Simulation summary

r2SCAN+rVV10 shifted to the HSE06 gap gives SrAc2S4 (space group I-42d, No. 122) a refractive index perpendicular to the c axis at 589 nm of 2.52 and a real part of the refractive index for E ∥ c at 589 nm of 2.54.

r2SCAN+U+rVV10 shifted to the HSE06 gap gives C2H10MoN2O10S2 (space group C2/c, No. 15) a principal refractive index at 589 nm (51° from a) of 1.74, a n (E ∥ b, λ = 589 nm) of 1.75 and a n (λ = 589 nm, E at 21° to c) of 1.84.

r2SCAN+rVV10 shifted to the HSE06 gap predicts that FrMgSb (space group P4/nmm) has a refractive index perpendicular to the c axis at 589 nm of 3.40 and a real part of the refractive index for E ∥ c at 589 nm of 3.19.

r2SCAN shifted to the HSE06 gap gives La2MgRuO6 (space group R-3, No. 148) a refractive index perpendicular to the c axis at 589 nm of 4.18 and a real part of the refractive index for E ∥ c at 589 nm of 4.64.

r2SCAN shifted to the HSE06 gap predicts that RbLiO (space group Pnma, No. 62) has an index of refraction for a-polarized light (589 nm) of 1.72, a n (E ∥ b, λ = 589 nm) of 1.67 and a real part of the refractive index for E ∥ c at 589 nm of 1.79.

r2SCAN shifted to the HSE06 gap gives HoCrO4F (space group C2/m, No. 12) a n (E ∥ b, λ = 589 nm) of 1.95, an index of refraction for a-polarized light (589 nm) of 2.06 and a refractive index at 589 nm normal to the ab plane of 2.09.

r2SCAN+U shifted to the HSE06 gap predicts that SrCaCrF7 (space group Pnma, No. 62) has an index of refraction for a-polarized light (589 nm) of 1.48, a n (E ∥ b, λ = 589 nm) of 1.47 and a real part of the refractive index for E ∥ c at 589 nm of 1.49.

r2SCAN+rVV10 shifted to the HSE06 gap gives SrTeSe2 (space group Pmn21, No. 31) an index of refraction for a-polarized light (589 nm) of 5.20, a n (E ∥ b, λ = 589 nm) of 2.49 and a real part of the refractive index for E ∥ c at 589 nm of 4.64.

r2SCAN+U shifted to the HSE06 gap gives MnAuPaO6 (space group P42nm) a refractive index perpendicular to the c axis at 589 nm of 2.22 and a real part of the refractive index for E ∥ c at 589 nm of 2.73.

r2SCAN+rVV10 shifted to the HSE06 gap gives CaSb3O4Br3 (space group I4mm, No. 107) a refractive index perpendicular to the c axis at 589 nm of 2.63 and a real part of the refractive index for E ∥ c at 589 nm of 2.44.

r2SCAN shifted to the HSE06 gap gives Na2GeTeS4 (space group I-4, No. 82) a refractive index perpendicular to the c axis at 589 nm of 3.07 and a real part of the refractive index for E ∥ c at 589 nm of 2.29.

r2SCAN+rVV10 shifted to the HSE06 gap gives W2MoSe6 (space group P-6m2, No. 187) a refractive index perpendicular to the c axis at 589 nm of 4.62 and a real part of the refractive index for E ∥ c at 589 nm of 3.20.

r2SCAN+U shifted to the HSE06 gap gives WPO5 (space group P212121, No. 19) an index of refraction for a-polarized light (589 nm) of 0.94, a n (E ∥ b, λ = 589 nm) of 0.58 and a real part of the refractive index for E ∥ c at 589 nm of 0.59.

r2SCAN+rVV10 shifted to the HSE06 gap predicts that C4H2Cl2O3 (space group P-1, No. 2) has a refractive index at 589 nm in a direction 4° from the b axis of 1.72, a n (λ = 589 nm, E at 16° to c) of 1.73 and a refractive index at 589 nm nearly normal to the bc plane of 1.84.

r2SCAN shifted to the HSE06 gap predicts that NaNpGeO5 (space group C2/c, No. 15) has a n (E ∥ b, λ = 589 nm) of 1.86, a refractive index at 589 nm nearly normal to the bc plane of 1.87 and a n (λ = 589 nm, E at 4° to c) of 1.95.

r2SCAN+U shifted to the HSE06 gap gives Sr6Fe5O15 (space group P1, No. 1) a principal refractive index at 589 nm (40° from a) of 2.14, a n (λ = 589 nm, E at 32° to c) of 2.22 and a refractive index at 589 nm in a direction 46° from the b axis of 2.60.